According to RPBE on rescaled r2SCAN geometries, (100) cleavage of ZrSi₂ (Cmcm) (C49 structure, axes c < a < b, a cut that shares one atomic plane's atoms between the two sides, with 1 Zr and 1 Si per cell outermost on one side and 1 Zr and 3 Si per cell on the other) (remark: not checked against measurements) has a relaxed cleavage energy (sum over both faces, 1×1 cell) of 3.26 J m-2. At the PBEsol ΔSCF on r2SCAN+rVV10 geometries level, a C atom (in C4H10InO3; bonded to 2 H, O and C) of the adsorbed product of the step O-InEt2* + O3 → O-InEt(OOOEt)* (earlier: InEt3 binds at O-H and loses Et as C2H6) on α-cristobalite SiO₂ (101) with silanol number α_OH = 4.9 nm⁻² (single silanols) (coverage 0.61 per nm²) (remark: not checked against measurements; the product may have lower forms) shows a core-level C 1s binding-energy shift (relative to C bonded to 3 H and C in gaseous InEt3) of 1.54 eV.